Calculated properties

TaCu₃Se₃S [R3m]
functional: r2SCAN meta-GGA
highest zone-centre vibration of the computed cell: 404.4 cm⁻¹
energy of mixing from Cu3TaSe4 and Cu3TaS4 in the P-43m structure: -2.372 meV/atom

ordered ZnTe₀.₅S₀.₅ [P4̄m2]
functional: DFT (PBEsol)
highest zone-centre vibration of the computed cell: 296.4 cm⁻¹
energy of mixing from ZnTe and ZnS in the F-43m structure: 62.32 meV/atom

La3GdPt4Bi4 [P-43m]
functional: DFT (PBE)
highest zone-centre vibration of the computed cell: 141.8 cm⁻¹
largest spin moment on one atom: 6.958 μB
energy of mixing from GdPtBi and LaPtBi in the F-43m structure: 4.036 meV/atom

ordered Al₀.₇₅Ga₀.₂₅P [P4̄3m]
functional: DFT (PBE)
highest zone-centre vibration of the computed cell: 425.2 cm⁻¹
energy of mixing from AlP and GaP in the F-43m structure: 2.175 meV/atom

rock-salt lithium bromide
functional: DFT (PBEsol)
highest zone-centre vibration of the computed cell: 204.7 cm⁻¹

rock-salt zinc monoxide [Fm3̄m]
functional: MACE-MPA-0+D3(BJ) (machine-learned potential)
highest zone-centre vibration of the computed cell: 453.7 cm⁻¹

ordered Na₀.₅Li₀.₅Se [P3m1]
functional: PET-OMat-S (machine-learned potential)
highest zone-centre vibration of the computed cell: 248.0 cm⁻¹

ordered Cd₀.₅Hg₀.₅Te [P4̄m2]
functional: optB88-vdW
highest zone-centre vibration of the computed cell: 137.0 cm⁻¹
energy of mixing from CdTe and HgTe in the F-43m structure: 3.936 meV/atom

ordered Si₀.₃₇₅Ge₀.₆₂₅ [P4̄3m]
functional: MACE-MPA-0 (machine-learned potential)
highest zone-centre vibration of the computed cell: 332.4 cm⁻¹
energy of mixing from Ge and Si in the Fd-3m structure: 16.76 meV/atom

Pb2Sn2SeS3 [Fmm2]
functional: PET-OMAD-S (machine-learned potential)
highest zone-centre vibration of the computed cell: 202.7 cm⁻¹

AlB₃P₄ [P4̄3m]
functional: DFT (PBE)
highest zone-centre vibration of the computed cell: 689.0 cm⁻¹
energy of mixing from BP and AlP in the F-43m structure: 258.0 meV/atom

chalcopyrite lithium aluminum ditelluride
functional: r2SCAN meta-GGA
highest zone-centre vibration of the computed cell: 338.1 cm⁻¹

diamond (carbon)
functional: WC
highest zone-centre vibration of the computed cell: 1321 cm⁻¹

SnTiZrPb₃O₉ [Pm]
functional: MACE-MPA-0 (machine-learned potential)
highest zone-centre vibration of the computed cell: 792.0 cm⁻¹
energy of mixing from Pb3ZrTi2O9 and Pb3ZrSn2O9 in the Pm structure: 1.135 meV/atom

AlKTe₂ [I4/mcm]
functional: DFT (PBEsol)
highest zone-centre vibration of the computed cell: 337.2 cm⁻¹

BaSrTiPbO6 [Cm]
functional: MACE-MPA-0 (machine-learned potential)
highest zone-centre vibration of the computed cell: 688.5 cm⁻¹
energy of mixing from BaSrPb2O6 and BaSrTi2O6 in the Imm2 structure: 31.36 meV/atom

Tl6SiGeF14 [Cmmm]
functional: PET-MAD-S 1.6 (machine-learned potential)
highest zone-centre vibration of the computed cell: 717.7 cm⁻¹

ordered K₂.₅Na₀.₅Sb [P3m1]
functional: PET-OMAD-S (machine-learned potential)
highest zone-centre vibration of the computed cell: 148.8 cm⁻¹
energy of mixing from Na3Sb and K3Sb in the P63/mmc structure: 18.62 meV/atom

VNbTi₂O₈ [Immm]
functional: SevenNet-l3i5 (machine-learned potential)
highest zone-centre vibration of the computed cell: 766.3 cm⁻¹
energy of mixing from TiVO4 and TiNbO4 in the Cmmm structure: -81.90 meV/atom

CdCaC₂O₆ [R3̄]
functional: DFT (PBEsol)
highest zone-centre vibration of the computed cell: 1409 cm⁻¹
energy of mixing from CaCO3 and CdCO3 in the R-3c structure: -0.700 meV/atom

K2PdH4 [I4/mmm]
functional: DFT (PBEsol)
highest zone-centre vibration of the computed cell: 1868 cm⁻¹

ordered Hf₀.₂₅Ti₀.₇₅SO [Cmmm]
functional: SevenNet-l3i5 (machine-learned potential)
highest zone-centre vibration of the computed cell: 663.8 cm⁻¹

zinc-blende SiGe [F-43m]
functional: MS2
highest zone-centre vibration of the computed cell: 429.7 cm⁻¹

HfZrPbSrO₆ [I4̄]
functional: SevenNet-0 (machine-learned potential)
highest zone-centre vibration of the computed cell: 778.4 cm⁻¹